Within DFT (r2SCAN), the Ni3Al7 (100) surface (Im-3m) (top layer 2 Al, then NiAl4) is found to have a work function of 4.17 eV.

Within DFT (r2SCAN), the MoNiP2 (10-10) surface (P63/mmc) (top layer P, then MoNi) is found to have a surface energy of 1.80 J/m2.

Within hybrid DFT (HSE06), the O self-interstitial neighboring the O self-interstitial in α-quartz silica is found to have a transition level above valence band (+1/0) of 0.82 eV, a transition level below conduction band (+1/0) of 6.96 eV, a transition level above valence band (0/-1) of 4.24 eV, a transition level below conduction band (0/-1) of 3.54 eV, a transition level above valence band (-1/-2) of 5.23 eV and a transition level below conduction band (-1/-2) of 2.55 eV.

Within DFT (r2SCAN), the Rb3NaTiO4 (100) surface (P21/c) (top layer Rb, then O) is found to have an outer atoms move out from slab middle (Rb) of -0.02 Å.

Fe incorporated on the Si sublattice in SiSeS (Cmmm) was studied in r²SCAN+rVV10 with HSE06 band edges (remark: further charges may be stable), where its transition level above valence band (+1/0) equals 0.09 eV, its transition level below conduction band (+1/0) equals 2.95 eV, its transition level above valence band (0/-1) equals 1.06 eV, its transition level below conduction band (0/-1) equals 1.98 eV, its transition level above valence band (-1/-2) equals 2.97 eV and its transition level below conduction band (-1/-2) equals 0.07 eV.

Within DFT (r2SCAN), the Ca2PdO4 (120) surface (Pbam) (top layer a half layer of Pd, then O, from the bulk band edges) is found to have an ionization energy of 5.32 eV.

Within hybrid DFT (HSE06), La on Hg's site in HgInAsSe (R3m) is found to have a transition level above valence band (+1/0) of 0.20 eV and a transition level below conduction band (+1/0) of 0.00 eV.

Within DFT (r2SCAN), the ordered Hf0.25Ti0.75O2 (010) surface (P-1) (top layer O, then O, O, O and Hf, from the bulk band edges) is found to have an ionization energy of 7.65 eV.

Be incorporated on the B sublattice in holmium aluminum borate (R32) (crystallographic site 9e, x/a = 0.44, y/b = 0, z/c = 0.5) was studied in r²SCAN with HSE06 band edges (remark: further charges may be stable; 4f levels left out), where its transition level above valence band (0/-1) equals 1.77 eV and its transition level below conduction band (0/-1) equals 5.76 eV.

The (100) surface of MgZrF6 (Fm-3m) (ending in half a plane of F over MgZrF4, from the bulk band edges) was studied in DFT (r2SCAN), where its electron affinity equals 3.10 eV.

Within hybrid DFT (HSE06), the gadolinium cuprate (100) surface (Cmce) (top layer a half layer of CuO2, then Gd, from the bulk band edges) is found to have an ionization energy of 6.81 eV.

Within r²SCAN with HSE06 band edges, F on the Se site in lanthanum fluoride selenide (P63/mmc) is found to have a transition level above valence band (+1/0) of 2.61 eV and a transition level below conduction band (+1/0) of 0.02 eV.